* MnPt6Al5 (space group C2/m): r2SCAN volume per atom 14 Å³/atom
* UTlCl6 (space group C2/m): r²SCAN+rVV10 conduction-band density-of-states effective mass 13 m₀, effective density of states for electrons at room temperature 1.2e+21 per cm³, energy of the next same-spin conduction band above the lowest conduction band 0.00 eV, hole DOS effective mass 27 m₀, valence-band effective DOS at room temperature 3.6e+21 per cm³, energy offset ΔE to the next same-spin valence band 0.71 eV
* ZrHfSb (space group I4/mmm): r2SCAN dNN(Hf–Sb) 2.89 Å, minimum Zr–Zr interatomic distance 2.92 Å
* CuLiNa4F8 (space group Cmmm): HSE06 calculated energy gap 4.1 eV
* Ga3IrSc3Ge2 (space group P-62m): r2SCAN calculated energy gap 0.0 eV
* NbMg14Sb (space group Amm2): r2SCAN occupation n_4d per Nb atom 5.0, centroid of the occupied Nb 4d PDOS (EF = 0) -1.53 eV, occupation n_5s per Sb atom 1.8, centroid of the occupied Sb 5s PDOS (EF = 0) -10.06 eV, occupation n_5p per Sb atom 4.4, centroid of the occupied Sb 5p PDOS (EF = 0) -3.64 eV
* Gd2RaF8 (space group C2/m): r2SCAN paramagnetic Curie temperature θp -0.37 K
* Pt2AuGa (space group P4/mmm): r2SCAN elastic shear modulus 70.2 GPa, Young's modulus 189 GPa, transverse contraction ratio 0.35, D_calc 17.6 g/cm3, bulk modulus of elasticity 207 GPa, Ranganathan–Ostoja-Starzewski anisotropy index 0.20